crystal; symmetry; system; experimental value; functional; valence band maximum below the vacuum level [eV]
hexagonal Ba3FeN3(0001) surface; P63/m; Ba3FeN3 termination above Ba3FeN3, from the bulk band edges; -; HSE06; 1.99
tysonite-type BiF3(10-11) surface; -; F termination above half a layer of F, half a layer of F and Bi, from the bulk band edges; -; r²SCAN; 8.55
Hg-1212 (Ba2CaCu2HgO6); -; (1 0 1) face, CuO termination above Ba, from the bulk band edges; -; HSE06; 4.02
UO2(IO3)2; P21/c; (011) surface, ending in I over O, from the bulk band edges; -; r²SCAN; 7.25
monoclinic Cu2CdSiSe2S2(2 0 1) surface; C2; Cu termination above Se, from the bulk band edges; -; r²SCAN; 5.16
Sr2InIrO6; P21/c; (010) surface, ending in O over O, from the bulk band edges; -; r²SCAN; 5.04
chalcopyrite Ga2AsP(0 0 1) surface; -; half a layer of Ga termination above AsP, from the bulk band edges; -; HSE06; 5.10
monoclinic C3H4KN7O(1 0 0) surface; P21; half a layer of N termination above N, K, half a layer of N and N, from the bulk band edges; -; r²SCAN+rVV10; 6.02
pseudobrookite-type Al2TiO5(0 1 0) surface; -; 2 O termination above 2 Al, from the bulk band edges; -; HSE06; 9.08
cubic Mg6HfS8(2 1 0) surface; Fm-3m; Mg4S4 termination above Mg2HfS4, from the bulk band edges; -; HSE06; 6.21
monoclinic Gd5V2O12(1 0 0) surface; C2; 2 Gd termination above 4 O, from the bulk band edges; -; HSE06; 3.93
strontium hexaaluminate (SrAl12O19); -; (10-10) face, Sr (out of SrAl6O2) termination above O, half a layer of O, Al6O2 (out of SrAl6O2) and 2 O, from the bulk band edges; -; HSE06; 7.15
tetragonal Al2SeS2(1 1 0) surface; I41md; Al termination above half a layer of S and Se, from the bulk band edges; -; HSE06; 6.53
B8 BaO(11-24) surface; -; BaO termination above BaO, from the bulk band edges; BaO (Fm-3m): ionisation energy = 5 eV (photoemission threshold); r²SCAN; 3.25
Mg2CdZnSe4; I-42m; (001) surface, ending in half a plane of Mg over 2 Se, from the bulk band edges; -; r²SCAN+rVV10; 7.39
tetragonal Ga2SbP(1 0 1) surface; I-42d; Ga termination above P, from the bulk band edges; -; r²SCAN; 5.24
triclinic C24H24Cl6Cu2N4O8(0 0 1) surface; P-1; H (out of CuO2H3) termination above C, N, H (out of CH), C (out of CCl), N, CH, C, C, C (out of CCl) and H, from the bulk band edges; -; r²SCAN+rVV10; 5.43
tetragonal Cu2MgSnTe4(1 0 3) surface; I-4; Te termination above Cu, from the bulk band edges; -; r²SCAN+rVV10; 5.26
triclinic C14H14CoN2O8(0 0 1) surface; P-1; half a layer of O termination above H, from the bulk band edges; -; r²SCAN+rVV10; 6.22
trigonal BaZn2F6(10-10) surface; P-31m; 2 F termination above Zn, from the bulk band edges; -; r²SCAN; 8.03
tetragonal Bi3O2S3(1 1 8) surface; I4/mmm; S termination above Bi, Bi and O2S2, from the bulk band edges; -; r²SCAN+rVV10; 4.57
tetragonal AgCd2GaTe4(0 0 1) surface; I-42m; half a layer of Cd termination above 2 Te, from the bulk band edges; -; HSE06; 5.34
tetragonal ZnGeN2(1 1 0) surface; I-42d; N termination above ZnGe, from the bulk band edges; -; HSE06; 6.71
monoclinic YMoN3(0 1 0) surface; C2/c; 2 N termination above Y, from the bulk band edges; -; HSE06; 6.67
ZnSO4; Cmcm; (110) surface, ending in half a plane of Zn over O, from the bulk band edges; -; HSE06; 8.51
vacancy-ordered double perovskite Cs2HfI6(3 3 1) surface; -; 2 I (out of CsI3) termination above CsI (out of CsI3) and Hf, from the bulk band edges; -; r²SCAN+rVV10; 6.07
monoclinic YP3O9(1 0 0) surface; P21/m; O termination above 5 O, from the bulk band edges; -; HSE06; 9.43
triclinic C26H36Cd2N2S6(0 1 0) surface; P-1; 2 H termination above H, from the bulk band edges; -; HSE06; 4.70
Co-åkermanite (Ca2CoSi2O7); -; (1 1 0) face, half a layer of Co termination above 2 O, from the bulk band edges; -; r²SCAN+U; 5.30
trigonal BaCaFe4O8(10-10) surface; P-31m; Fe2O3 termination above Fe2O3, from the bulk band edges; -; r²SCAN+U; 7.48
monoclinic Fe2O(SO4)2(1 0 -1) surface; C2/m; O termination above FeO2, from the bulk band edges; -; r²SCAN+U; 7.89
cotunnite-type SrH2; Pnma; (001) surface, ending in H over Sr, from the bulk band edges; -; r²SCAN; 4.56